DFT results

| crystal | symmetry | case | theory | remark | activation volume for migration [Å^3] | attempt frequency from Vineyard theory [THz] |
|---|---|---|---|---|---|---|
| cubic Mo3Si | Pm-3n | native molybdenum interstitial | r²SCAN | not checked against measurements; its lowest form is Mo on Si's site plus Si interstitial | 0.0 | 1.9 |